Calculated properties

Q: What does r²SCAN+rVV10 give for hexagonal ordered Fe3Al0.5Ga0.5Si2 (P6/mmm)?
A: The E_form is -0.19 eV atom⁻¹.

Task: estimate the PET-OMat-S (machine-learned potential) result for rhombohedral TaCrW2C3 (R3m).
Answer: E_form -0.12 eV atom⁻¹

Task: estimate the DFT-PBEsol result for Mg2Sb2O7 (P-1).
Answer: E_form -1.98 eV atom⁻¹

Q: What does rev-vdW-DF2 give for orthorhombic NdS3 (Cmcm)?
A: The E_form is -1.34 eV atom⁻¹.

Q: What does DFT (r2SCAN) give for tetragonal Pt5CuP (P4/mmm)?
A: The E_form is -0.28 eV atom⁻¹.

Q: What does hybrid DFT (HSE06) give for monoclinic TaS2 (tantalum disulfide) (P2_1/c) (remark: doubtful: it includes the strain energy of another functional's geometry)?
A: The E_form is -1.03 eV atom⁻¹.
When TaS2 (phase not stated) is measured, the formation enthalpy is -354 kJ/mol (298.15 K).

Task: estimate the DFT (r2SCAN) result for monoclinic LiMgSc8Ag2Zn4 (P2/m).
Answer: E_form -0.27 eV atom⁻¹

Task: estimate the DFT (r2SCAN) result for Al7N5P2 (I-4m2).
Answer: E_form -1.17 eV atom⁻¹

Task: estimate the hybrid DFT (HSE06) result for tetragonal KNa2PO4 (I-42m) (remark: doubtful: it includes the strain energy of another functional's geometry).
Answer: E_form -2.31 eV atom⁻¹

Task: estimate the PET-OMAD-S (machine-learned potential) result for monoclinic ordered AlGaSe1.5Te1.5 (P2/m) (remark: doubtful: it includes the strain energy of another functional's geometry).
Answer: E_form -0.42 eV atom⁻¹

Q: What does MACE-MPA-0 (machine-learned potential) give for inverse Heusler Mn2CoSi?
A: The E_form is -0.40 eV atom⁻¹.

Q: What does DFT (r2SCAN) give for monoclinic Y6CAs2S3 (C2/m)?
A: The E_form is -1.91 eV atom⁻¹.

Task: estimate the DFT (r2SCAN) result for YRu3AlSn (P63/mmc).
Answer: E_form -0.25 eV atom⁻¹

Task: estimate the DFT (r2SCAN) result for monoclinic Fe2Co2Pt4Ni5 (Cm).
Answer: E_form -0.13 eV atom⁻¹

Q: What does rSCAN give for tetragonal Rb2SBr4 (I4/mmm)?
A: The E_form is -1.21 eV atom⁻¹.

Q: What does rVV10 give for trigonal Pd3Nb2S8 (P-3m1)?
A: The E_form is -0.69 eV atom⁻¹.